Calculations on C on O's site next to Ta on Hf's site in monoclinic HfO2 [P21/c] (charge 0, spin 1/2, on the O site with 4 Hf at a mean 2.20 Å, about C1 symmetry, nucleus: O with 3 Hf at 2.14 to 2.24 Å and 1 Ta at 2.22 Å, 2.53 Å from the atom with the most spin) with DD-PBE0 on HSE06 geometries (remark: this charge is never the stable one) yield a ¹⁷O Fermi contact term of -26.8 MHz, an A_dip(¹⁷O) (A∥ = A_iso + 2A_dip) of -10.0 MHz, an electric quadrupole interaction constant eQV_zz/h of O-17 of -1.47 MHz and a spin density integrated over the atom's Voronoi cell of 0.062 electrons.

With r2SCAN on HSE06 geometries, we obtain for a substitutional Ti impurity at the Zr site next to a native O interstitial (Ti_{Zr}–O_{i}) in monoclinic ZrO2 (charge +1, spin 1/2, about C1 symmetry, nucleus: O with 1 O at 1.35 Å, 1 Ti at 2.11 Å and 2 Zr at 2.37 to 2.42 Å, 1.35 Å from the atom with the most spin) (remark: in a test radical the isotropic part was over 25% off the all-electron value) a ¹⁷O Fermi contact term of -34.5 MHz and an A_dip(¹⁷O) (A∥ = A_iso + 2A_dip) of -43.6 MHz.

With r2SCAN on HSE06 geometries, we obtain for La on Zr's site next to La on Zr's site in HfZrO4 [Pc] (polar orthorhombic phase, Hf and Zr in alternate (001) planes, charge -1, spin 1/2, about C1 symmetry, nucleus: O with 2 Hf at 2.08 to 2.13 Å and 2 La at 2.30 to 2.39 Å, 4.59 Å from the atom with the most spin) (remark: this charge is never the stable one; in a test radical the isotropic part was over 25% off the all-electron value) a ¹⁷O Fermi contact term of -6.17 MHz and an A_dip(¹⁷O) (A∥ = A_iso + 2A_dip) of -4.51 MHz.

With DFT-HSE06, we obtain for a substitutional La impurity at the Hf site (La_{Hf}) in Hf1 O4 Si1 [I41/amd, No. 141] (charge +1, spin 1, about C1 symmetry, nucleus: O with 1 Si at 1.65 Å and 1 Hf at 2.09 Å, with the most spin, mean of 2 alike) (remark: the defect's images may have set the spin's place) a ¹⁷O Fermi contact term of -28.1 MHz, an A_dip(¹⁷O) (A∥ = A_iso + 2A_dip) of -45.9 MHz, an electric quadrupole interaction constant eQV_zz/h of O-17 of -9.30 MHz, a η_EFG of 0.79, a spin density integrated over the atom's Voronoi cell of 0.561 electrons and a site-projected net spin of s character (PAW sphere) of 0.011 electrons.